- rhombohedral InO6Sc2Y (R3, rhombohedral), neutral Sc self-interstitial, 40-atom host supercell, chemical potentials taken from the elemental phases: DFT (r2SCAN) (remark: doubtful: it includes the strain energy of another functional's geometry) formation energy 1.81 eV
- Ti5CN4 (C2/m), neutral Ti vacancy (next to 2 C and 4 N), 30-atom cell, from the pure elements: r²SCAN+rVV10 (remark: doubtful: it includes the strain energy of another functional's geometry) formation energy 4.48 eV
- TiS2 (I41/amd), neutral S interstitial, 24-atom cell, S-rich: DFT-LDA (remark: doubtful: it includes the strain energy of another functional's geometry) formation energy 0.73 eV
- rhombohedral ordered Sn0.125Si0.875 (R3m, rhombohedral), neutral H interstitial defect, Sn-rich limit, 32-atom supercell: PET-MAD-S 1.6 (machine-learned potential) formation energy 1.28 eV
- rhombohedral AgNO3 (R3c, rhombohedral), neutral vacant N site, 40-atom host supercell, chemical potentials taken from the elemental phases: PET-OMat-S+D3(BJ) (machine-learned potential) formation energy 2.61 eV
- tetragonal GeHfS8Zr2 (P-42m, tetragonal), neutral vacant S site (3-fold site), 24-atom host supercell, chemical potentials taken from the elemental phases: DFT (PBE) formation energy 1.34 eV
- rhombohedral Al2GaO6Sc (R3, rhombohedral), neutral vacant O site (site 1 of 2), 40-atom host supercell, chemical potentials taken from the elemental phases: SevenNet-l3i5 (machine-learned potential) formation energy 6.66 eV
- rhombohedral ordered Zr0.5Ti0.5N (R-3m, rhombohedral), neutral vacant N site, 28-atom host supercell, chemical potentials taken from the elemental phases: DFT (PBEsol) formation energy 3.06 eV
- monoclinic ordered Ge0.5Si0.5O2 (P21, monoclinic), neutral vacant Ge site, 24-atom host supercell, chemical potentials taken from the elemental phases: PBE+D3 (remark: doubtful: it includes the strain energy of another functional's geometry) formation energy 11.08 eV
- tetragonal CHf3N2 (I4/mmm, tetragonal), neutral antisite N on the C sublattice, 30-atom host supercell, chemical potentials taken from the elemental phases: DFT (r2SCAN) formation energy -1.27 eV
- orthorhombic Mo2S8TaTi (Pmm2, orthorhombic), neutral vacant S site (next to 2 Mo and 1 Ti), 24-atom host supercell, chemical potentials taken from the elemental phases: r²SCAN+D3(BJ) formation energy 2.47 eV
- tetragonal CHfNTi (P4/mmm, tetragonal), neutral vacant N site, 32-atom host supercell, chemical potentials taken from the elemental phases: PET-OMAD-S (machine-learned potential) formation energy 3.37 eV
- monoclinic ordered In0.5GaAl0.5O3 (Cm, monoclinic), neutral vacant O site (next to 2 Ga), 30-atom host supercell, chemical potentials taken from the elemental phases: PBE+D3 (remark: doubtful: it includes the strain energy of another functional's geometry) formation energy 3.71 eV
- orthorhombic ordered Cd0.5Zn0.5Se (Pmc21, orthorhombic), neutral vacant Se site (site 2 of 2), 32-atom host supercell, chemical potentials taken from the elemental phases: RPBE (remark: doubtful) formation energy 2.63 eV
- rhombohedral ordered InP0.5As0.5 (R3m, rhombohedral), neutral vacant P site, 28-atom host supercell, chemical potentials taken from the elemental phases: DFT (PBE) formation energy 2.44 eV
- rhombohedral BiNaS2 (R-3m, rhombohedral), neutral antisite S on the Bi sublattice, 28-atom host supercell, chemical potentials taken from the elemental phases: DFT (PBE) formation energy 2.74 eV